Computed values

Compound & Symmetry & System & Theory & Remark & Result \\
\hline
amorphous In-Zn oxide (In:Zn = 1:3) & - & O atom (bonded to 3 In and 1 Zn; 3.08 Å from the defect) at an O vacancy holding two H (charge 0; as two H on metals; the missing O was bonded to 3 In and 1 Zn; nearest metals In at 1.7 Å, Zn at 2.3 Å, In at 2.4 Å, In at 2.7 Å and In at 3.6 Å) & r²SCAN & not checked against measurements; a learned potential made the glass; with the core hole its sign may differ & initial-state O 1s core-level binding energy shift relative to the O average in the defect-free film 0.03 eV; defect-induced initial-state shift in the O 1s binding energy of the same atom -0.06 eV \\
GaF$_3$ (01-12) facet at its site of sixfold coordination & - & reaction Ga(NMe2)* + F* + Ga(NMe2)3(g) → Ga(NMe2)2* + GaF(NMe2)2(g) at a top Ga atom (originally bonded to 6 F), 2.01 nm² cell & RPBE//r2SCAN+rVV10 & not checked against measurements; a state may be metastable & ligand-uptake reaction energy 0.23 eV \\
a-InGaZnO (In:Ga:Zn = 3:2:1) & - & O atom (neighbours Ga at 1.90 Å (which has 5 O), Zn at 1.99 Å (5 O), In at 2.10 Å (6 O); 2.47 Å from the defect) at an O vacancy (charge 0; the missing O was bonded to 1 In and 2 Ga; nearest metals Ga at 1.5 Å, Ga at 1.7 Å, In at 2.7 Å, Ga at 3.3 Å and Zn at 3.6 Å) & HSE06 ΔSCF on r2SCAN geometries & not checked against measurements; a learned potential made the glass & O 1s chemical shift in binding energy, referenced to the average of all O sites in the defect-free film -0.22 eV \\
Si–Ge oxidation by HO$_2$⁻(aq) in SiGe modeled as the Si(GeH$_3$)(OH)$_2$-GeH$_3$ cluster & - & 2 further explicit waters, etchant at 1 mol/L, multistep oxidation & PBE0-D3(BJ)/SMD//B3LYP-D4 & this method missed its lab check; rough, as its top isn't a saddle; ωB97M-V's barriers for Ge and SiGe are far above those from measured etch rates & effective activation Gibbs energy at 25 °C (maximum rise above the lowest preceding minimum, reactants included) 35.9 kJ/mol; log₁₀(k$_{TST}$/s⁻¹) per bond (25 °C, [etchant] = 1 M) 6.5 \\
lone Fe adatom on pristine Si(100) (asymmetric dimers, p(2×2) periodicity) & - & unreacted with the surface & r2SCAN+rVV10 & this method missed its lab check; an atom lies within the surface; the intact adatom is only metastable & binding energy relative to the free atom (positive = bound) 3.72 eV \\
A-type lanthanum sesquioxide & - & H$_{\mathrm{i}}$-Sr$_{\mathrm{La}}$ associate, charge -1, spin 1/2, about Cs symmetry, nucleus: La with 7 O at 2.35 to 2.74 Å, 4.84 Å from the atom with the most spin, mean of 2 alike & PBEsol on HSE06 geometries & this charge is never the stable one & site spin magnetisation (Voronoi-cell integration) 0.005 electrons \\
single Nb adatom at a close-packed step of V(110) & - & - & PBEsol & the same calculation in r2SCAN+rVV10 missed its lab check on metal adatoms & adsorption energy at the step foot, relative to the free atom (negative = bound) -7.559 eV \\
wurtzite ZnO & P63mc & Ag on Zn's site next to Ga on Zn's site, charge +1, spin 1/2, about C1 symmetry, nucleus: O with 3 Zn at 1.97 to 1.99 Å and 1 Ag at 2.15 Å, 2.15 Å from the atom with the most spin & HSE06 & - & ¹⁷O isotropic hyperfine coupling constant -51.2 MHz; ¹⁷O anisotropic hfi parameter (A∥ − a)/2 -36.2 MHz; ¹⁷O quadrupole coupling constant -3.66 MHz; asymmetry parameter of the electric-field-gradient (EFG) tensor 0.06; site spin magnetisation (Voronoi-cell integration) 0.216 electrons; l = 0 projected spin population in the atom's PAW sphere 0.008 electrons \\
reaction 1/2 [NiCl2]2(g) → Ni(s) + Cl2(g) & - & - & ωB97M-V with measured sublimation enthalpies & this method missed its lab check & enthalpy of reaction at 298 K 1.36 eV \\
bare Al(111) & - & ordered monolayer of the carboxylic acid C7HF5O2 (R-COOH → RCOO* + ½ H2, R = pentafluorophenyl), 2.9 molecules per nm², 1 per cell & r2SCAN+rVV10 on rev-vdW-DF2 geometries & not checked against measurements; a thicker slab binds a little more weakly & ΔE$_{rxn}$ per molecule (vs uncoated surface + gas, negative if favourable) -2.09 eV \\
a-InGaZnO (In:Ga:Zn = 1:4:1) & - & In atom (bonded to 4 O at 2.02 to 2.08 Å), defect-free, quenched sample 6 & r2SCAN with semicore states & such values missed their lab check, which had only other elements; a learned potential made the glass & ¹¹⁵In NQCC (C_Q) -197 MHz \\
diamond (carbon) & - & C$_{\mathrm{i}}$-Mg$_{\mathrm{C}}$ associate, charge -1, spin 1/2, about Cs symmetry, nucleus: C with 4 C at 1.41 to 1.60 Å and 1 Mg at 2.31 Å, 1.41 Å from the atom with the most spin & r2SCAN on HSE06 geometries & - & site spin magnetisation (Voronoi-cell integration) -0.008 electrons \\
In vacancy near the interface of pseudomorphic In$_{0.5}$Ga$_{0.5}$As on InP(001) & - & 6.7 Å into the InP from interface 1, at a site bonded to 4 P, Fermi level at the VBM of In0.5Ga0.5As, against tetragonal In & HSE06 & one site in one model; a hybrid's energy for a metal is a doubtful reference; not checked against measurements & defect formation energy in charge state -2 5.01 eV; defect formation energy in charge state -3 5.49 eV \\
S_ad on the (111) face of Mo & - & 1.9 S atoms/nm², most stable site & rev-vdW-DF2 & - & max. host atom displacement 0.13 Å; energy penalty for host lattice deformation 0.14 eV \\
HfSiO4 on Si(001) & - & Si dangling bond (backed by two Si and one O) (charge +1; 1.0 Å into the Si from the interface; nearest its centre are Si at 0.0 Å, O at 1.6 Å and Si at 2.3 Å) in a stack & PBEsol on HSE06 geometries & atoms' shifts narrowly missed their lab check; one small model of the interface & initial-state O 1s BE with the defect minus that without it, for one atom 3.6 Å from the defect center 0.04 eV; initial-state Si 2p BE with the defect minus that without it, for one atom 3.7 Å from the defect center 0.32 eV; initial-state Si 2p BE with the defect minus that without it, for one atom 3.8 Å from the defect center 0.33 eV; defect-induced ΔE$_B$(Si 2p) (initial state, averaged over 2 atoms 3.9 Å from the defect center, lower of 2 distinct values there) 0.33 eV; defect-induced Si 2p BE shift without final-state effects (one atom 3.9 Å from the defect center, higher signed value of the 2 site types there) 0.37 eV; average initial-state Si 2p BE shift due to the defect for 2 atoms 4.0 Å from its center 0.32 eV \\
monoclinic gallium sesquioxide & - & Ti$_{\mathrm{Ga}}$, charge 0, spin 1/2, on the Ga site with 6 O at a mean 2.00 Å, about Cs symmetry, nucleus: Ga with 4 O at 1.83 to 1.86 Å, 3.45 Å from the atom with the most spin, mean of 2 alike & HSE06 & - & ⁶⁹Ga nuclear quadrupole coupling eQV_zz/h 14.7 MHz; asymmetry parameter of the electric-field-gradient (EFG) tensor 0.84; site spin magnetisation (Voronoi-cell integration) 0.001 electrons \\